When the reaction SiH2Cl* → SiH* + HCl(g) (elimination from an adsorbed fragment; the group's Cl leaves with one of its own H atoms) at two bonded surface atoms (Si-SiH2Cl and Si-H) on otherwise H-covered Si(110) (1.25 nm² cell) is calculated with ωB97M-V//r2SCAN+rVV10 (remark: not checked against measurements), the forward activation energy is 3.10 eV, the E_b,rev referenced to the adsorbed products is 0.14 eV and the overall energy barrier including desorption (largest rise from any state to a later one) is 3.10 eV. When the reaction C11H19O2* + H* → Hthd at a full inhibitor layer of 2,2,6,6-tetramethyl-3,5-heptanedione (enol) (bound by Hthd + OH* → C11H19O2* + H2O; 1.4 per nm²) on a-SiO2 with a surface OH coverage of 4.1 per nm² (lateral cell area: 1.45 nm²) is calculated with optB88-vdW//r2SCAN+rVV10 (remark: r2SCAN+rVV10 missed its lab check on layers' densities and losses; one patch of a glass that a learned potential made; the reference surface relaxed to a lower form; the slab has a lower form), the barrier height is 2.26 eV, the energy of reaction to the adsorbed products is 2.09 eV, the ΔE_rxn to the separated products is 3.61 eV and the product desorption energy is 1.52 eV.